Computed values

interstitial H near the interface of amorphous HfO2 on amorphous InGaZn4O7, 5.8 Å into the amorphous HfO2 from interface 2, bonded to 1 O at charge +1, bonded to 2 Hf at charge -1; HSE (remark: one site in one model); net spin moment (charge state -1): 0.00 μB; length of the H atom's shortest bond, to Hf (charge state -1): 2.019 Å; intrinsic atomic orbital (IAO) charge of the H atom (charge state -1): -0.32 e
InGaZnO4 in the amorphous state, O atom (bonded to 3 In and 1 Ga; 3.35 Å from the defect) at an O vacancy holding one H (charge +1; as H on metal; the missing O was bonded to 3 In and 1 Zn; nearest metals Zn at 1.8 Å, In at 2.1 Å, In at 2.4 Å, In at 2.5 Å and Ga at 3.6 Å); HSE06 on r²SCAN geometries (remark: such values missed their lab check; a learned potential made the glass); quadrupole coupling C_Q of ¹⁷O: 2.07 MHz
alpha-quartz SiO2 (space group P3221), C atom occupying an O lattice site (CO), defect charge 0, C1 point symmetry; HSE06 at r²SCAN's lattice; mean distance from C to 2 Si neighbours (for the defect's C): 1.791 Å
third intermediate in the aqueous cleavage of the Si-N bond of Si(NHSiH3)2(OH)-NHSiH3 (a cluster model of silicon nitride) by HF with H3PO4, 3 further explicit waters, etchant at 1 mol/L, its parts already together, associative path; at this point: adduct; B3LYP-D4/C-PCM; Si-N distance (bond to the leaving group): 1.989 Å; Si-F distance (new bond): 1.711 Å; angle between the new bond and the bond to the leaving group: 89 degrees
NMe3 adsorbed on bare NiAl(110), not dissociated, surface concentration 1.08E14 cm-2; r²SCAN+rVV10 (remark: this method missed its lab check); adsorption energy (negative if bound): -1.11 eV
the gas-phase dissociation AlMe(NMe2)2⁺ → AlMe(NMe2) + NMe2⁺; ωB97M-V//ωB97X-D3(BJ) (remark: not checked against measurements; a ground state's spin is unsure; the ion is taken intact, though it has a lower isomer); dissociation energy at 0 K: 5.29 eV
Nd-substituted TiO2 in the brookite phase (2 Nd replacing Ti, 1 O vacancy, 8-f.u. cell), most stable ordering identified (P-1), optimized at zero stress; HSE06 on r²SCAN+rVV10 geometries (remark: not checked against measurements; the brookite cell is probably only metastable; the brookite cell is partly reconstructed; the brookite cell's phonons weren't tested; 4f levels left out); theoretical band gap: 4.85 eV
an extra Al atom in amorphous Ta2O5, charge +3, Fermi level at mid-gap, mean over cells' lowest sites; HSE06 on r²SCAN geometries (remark: not checked against measurements; a learned potential made the glass); solution energy (against a free Al atom): -9.44 eV
aqueous-phase ligand exchange [In(HO2)(H2O)5]²⁺ + HO2⁻ → [In(HO2)2(H2O)4]⁺ + H2O, ligand, in any protonation state: peroxide; PBE0-D3(BJ)/SMD//B3LYP-D4 with 12 explicit outer waters (remark: the same calculation in ωB97M-V/SMD missed its lab check; the method's mean absolute error on like measurements is 2.2 log units; a structure keeps a stray imaginary mode); log10 of the binding constant at 25 °C: 1.8
layered Ruddlesden-Popper perovskite Ca2TiO4, stress-free, space group Pbca, the ideal Ruddlesden-Popper cell's axes a ≤ b; GGA-PBEsol (remark: the same calculation in PBEsol on the r2SCAN+rVV10 structure missed its lab check); optical permittivity along a: 5.13; optical permittivity along b: 5.13; optical permittivity along c: 4.80
non-crystalline Al2O3 with 7.2 surface OH groups per square nanometer, reaction O-H* + GaCl3 → O-GaCl2* + HCl at a full inhibitor layer of (dimethylamino)trimethylsilane (bound by SiMe3(NMe2) + H* → SiC3H9* + C2H7N; 2.7 per nm²), less one molecule per cell,, 1.11 nm² surface unit cell; ωB97M-V//r²SCAN+rVV10 (remark: not checked against measurements; from a constrained structure, not a true saddle; one patch of a glass that a learned potential made; the slab has a lower form; the true top may be higher); transition-state energy (relative to the separated reactants): -0.90 eV; activation barrier (from the adsorbed state): 1.32 eV; shift of the transition-state energy by the inhibitor (inhibited less uninhibited surface, each at its best site): 0.01 eV
TiO2 in its rutile form, (100) film strained 25% of the way to the lattice of WO2, space group C2, the ideal rutile cell's axes; GGA-PBEsol (remark: the same calculation in PBEsol on the r2SCAN+rVV10 structure missed its lab check; its symmetry isn't settled); optical permittivity along a: 7.08; optical permittivity along b: 7.22; optical permittivity along c: 8.78